Calculated properties

When Ca and Hf co-doped wurtzite AlN (4.17% and 4.17% of cation sites, respectively) (fully relaxed Al44Ca2Hf2N48 supercell, one special quasi-random structure) is calculated with HSE06 (remark: the same calculation in r2SCAN+rVV10 missed its lab check), the kt^2 is 9.5 %.

We ran r2SCAN on wurtzite GaN with Mg on 16.7% of the cation sites and Si on 16.7% of the cation sites ((0001) film at 0% biaxial strain, one quasi-random Ga32Mg8Si8N48 cell) (remark: not checked against measurements) and found that its kt^2 is 2.1 %.

When Li and Nb co-doped wurtzite GaN (8.33% and 8.33% of cation sites, respectively) (fully relaxed Ga40Li4Nb4N48 supercell, one special quasi-random structure) is calculated with r²SCAN+rVV10 (remark: not checked against measurements), the kt^2 is 1.8 %.

When Zn and Ti co-doped wurtzite AlN (16.7% and 16.7% of cation sites, respectively) ((0001)-oriented film at 0% biaxial strain, single Al32Zn8Ti8N48 special quasirandom structure) is calculated with PBEsol (remark: the same calculation in r2SCAN+rVV10 missed its lab check), the kt^2 is 8.3 %.

We ran PBEsol on wurtzite Al0.83Sc0.17N with Gd on 8.33% of the cation sites (stress-free, one quasi-random Al36Sc8Gd4N48 cell) (remark: the same calculation in r2SCAN+rVV10 missed its lab check) and found that its kt^2 is 15.5 %.

We ran r²SCAN+rVV10 on wurtzite Al0.75Sc0.25N with B on 8.33% of the cation sites ((0001) film at 0% biaxial strain, one quasi-random Al32Sc12B4N48 cell) (remark: this method missed its lab check) and found that its kt^2 is 16.1 %.

We ran LDA on Mg and Ta co-doped wurtzite GaN (8.33% and 4.17% of cation sites, respectively) (fully relaxed Ga42Mg4Ta2N48 supercell, one special quasi-random structure) (remark: not checked against measurements) and found that its kt^2 is 2.6 %.

When Mg and Hf co-doped wurtzite AlN (16.7% and 16.7% of cation sites, respectively) ((0001)-oriented film at +2% biaxial strain, single Al32Mg8Hf8N48 special quasirandom structure) is calculated with LDA (remark: the same calculation in r2SCAN+rVV10 missed its lab check), the kt^2 is 36.5 %.

We ran PBEsol on wurtzite ZnO doped with 16.7% Mg on the cation sites ((0001)-oriented film at +1% biaxial strain, single Zn40Mg8O48 special quasirandom structure) (remark: not checked against measurements) and found that its kt^2 is 11.5 %.

We ran r2SCAN on wurtzite GaN doped with 8.33% B on the cation sites ((0001)-oriented film at +2% biaxial strain, single Ga44B4N48 special quasirandom structure) (remark: not checked against measurements) and found that its kt^2 is 1.9 %.

When Ca and Si co-doped wurtzite AlN (8.33% and 8.33% of cation sites, respectively) (fully relaxed Al40Ca4Si4N48 supercell, one special quasi-random structure) is calculated with r2SCAN (remark: the same calculation in r2SCAN+rVV10 missed its lab check), the kt^2 is 6.8 %.

We ran PBEsol on wurtzite AlN with Zn on 8.33% of the cation sites and Sn on 8.33% of the cation sites (stress-free, one quasi-random Al40Zn4Sn4N48 cell) (remark: the same calculation in r2SCAN+rVV10 missed its lab check) and found that its kt^2 is 7.6 %.

When Si-doped wurtzite AlN with Si on 6.25% of cation sites and charge-compensating vacancies on 2.08% of cation sites ((0001)-oriented film at +3% biaxial strain, single Al44Si3N48 special quasirandom structure) is calculated with r²SCAN+rVV10 (remark: this method missed its lab check), the kt^2 is 15.4 %.

When wurtzite Al0.67Sc0.33N with La on 12.5% of the cation sites (stress-free, one quasi-random Al26Sc16La6N48 cell) is calculated with r²SCAN+rVV10 (remark: this method missed its lab check), the kt^2 is 14.4 %.

We ran r2SCAN on wurtzite GaN with Mg on 16.7% of the cation sites and Zr on 16.7% of the cation sites ((0001) film at 0% biaxial strain, one quasi-random Ga32Mg8Zr8N48 cell) (remark: not checked against measurements) and found that its kt^2 is 9.1 %.

We ran LDA on wurtzite AlN doped with 33.3% Lu on the cation sites ((0001)-oriented film at 0% biaxial strain, single Al32Lu16N48 special quasirandom structure) (remark: the same calculation in r2SCAN+rVV10 missed its lab check) and found that its kt^2 is 18.5 %.

We ran HSE06 on Mg and Ta co-doped wurtzite GaN (25% and 12.5% of cation sites, respectively) (fully relaxed Ga30Mg12Ta6N48 supercell, one special quasi-random structure) (remark: not checked against measurements) and found that its kt^2 is 4.8 %.